Within r2SCAN+D3(BJ), As on the Se site (site 2 of 2) in molybdenum sulfide selenide (MoSeS) (space group P3̄m1) (substituted fraction x = 1/12) is found to have a lattice constant a of 3.236 Å, a lattice constant c of 25.16 Å, a mean distance from the doped site to its 3 nearest neighbours of 2.515 Å and a change in volume per atom of -0.572 %.

A neutral Al vacancy (site 2 of 3) in Al3 As2 In3 Sb4 (space group P3m1) (48-atom simulation cell) was studied in HSE06 hybrid DFT (remark: doubtful), where its net spin moment of the cell equals 0.500 μB and its largest spin moment on one atom equals 0.059 μB.

ordered TiSi₀.₇₅Ge₀.₂₅ (space group Fmmm) was studied in r2SCAN meta-GGA, where its lattice constant a equals 7.317 Å, its lattice constant b equals 7.610 Å and its lattice constant c equals 8.509 Å.

Within DFT (PBE), Ge1 Nb1 Si3 W1 (space group Amm2) is found to have a density of states within about 0.4 eV of the Fermi level of 0.273 states/eV per atom.

Within DFT (PBE), a (100)-oriented slab of ordered Mg₀.₅Zn₀.₅F₂ (approximately 13 Å in thickness, {110}-oriented in the parent tetragonal frame, hydrogen in place of the outermost fluorine) is found to have a height between the outermost atoms of 12.66 Å and a distance from a replaced site to the nearest atom of the rest of the film of 1.890 Å.

A (001)-oriented surface of monoclinic hafnia (space group P2₁/c) (5.2 Å slab) was studied in r2SCAN meta-GGA (remark: doubtful: the cells may differ in a second way, such as a distortion that only some of them made, so their differences needn't come from the stated change), where its ionization potential equals 7.47 eV.

Within PBE+D3(BJ), a neutral H interstitial in CaCd2Sb2 (space group P-3m1) (30-atom cell, from the pure elements) (remark: doubtful: it includes the strain energy of another functional's geometry) is found to have a formation energy of 1.28 eV.

Ag1 Br1 Cl3 Li3 (space group I4mm) was studied in GLLB-SC, where its calculated band gap equals 4.31 eV.

Ca2 Hf1 O6 Zr1 (space group R3m) was studied in DFT (PBEsol), where its electron effective mass equals 0.46 m_e.

A (100)-oriented surface of Cu2 Sb2 Sr1 (space group P4/nmm) (9.0 Å slab) was studied in r2SCAN meta-GGA, where its work function equals 4.08 eV.

Within DFT (PBEsol), CsSrBr3 (space group Pnma) is found to have a lattice constant a of 8.407 Å, a lattice constant b of 11.65 Å, a lattice constant c of 8.083 Å, a density of 3.861 g/cm³, a mean distance to the nearest neighbour of 3.119 Å and a shortest distance between two atoms of 2.992 Å.

A neutral O vacancy (3-fold site) in Ga3 O7 P1 (space group R3m) (vs. pure elements, 33 atoms/cell) was studied in SevenNet-l3i5 (machine-learned potential), where its formation energy equals 4.62 eV.

A (001)-oriented surface of Co1 Pt1 Si2 (space group P2₁) (4.8 Å slab) was studied in DFT (PBE), where its surface energy equals 0.75 J/m2.

A (0001)-oriented surface of Mg2 Sb2 Yb1 (space group P3̄m1) (14.8 Å slab) was studied in r2SCAN+D3(BJ) (remark: 4f levels left out), where its electron affinity equals 2.48 eV.

A (010)-oriented surface of Al1 Ga1 Li2 O4 (space group C2/m) (4.3 Å slab) was studied in DFT (PBE), where its ionization potential equals 5.34 eV.

Within r2SCAN meta-GGA, C1 N1 Nb2 (space group R3̄m) is found to have a density of states within about 0.4 eV of the Fermi level of 0.301 states/eV per atom.